According to ωB97M-V/SMD//B3LYP-D4, the aqueous cleavage of the Si-Si bond of SiH2(OH)-SiH2CH3 (a cluster model of carbon-doped silicon) by HF2⁻ (3 further explicit waters, etchant at 1 mol/L, associative path) (remark: this method missed its lab check) has a Gibbs energy barrier at 25 °C (largest rise from the reactants or any minimum reached first) of 89.5 kJ/mol, a log10 of the Eyring rate per bond in s⁻¹ (25 °C, 1 mol/L of etchant) of -2.9 and a log10 of the second-order Eyring rate constant per bond in L mol⁻¹ s⁻¹ (25 °C, dilute limit) of -2.9. At the ωB97M-V/C-PCM//B3LYP-D4 level, H3O⁺-assisted cleavage of the Ge–O bond by HF in water for the Ge(OH)3-OGeH3 cluster model of GeO2 (3 extra explicit H2O, [preassociated etchant] = 1 M, associative alternative to the lowest-energy path found) (remark: this method missed its lab check) shows a Gibbs energy barrier at 25 °C (largest rise from the reactants or any minimum reached first) of 47.3 kJ/mol.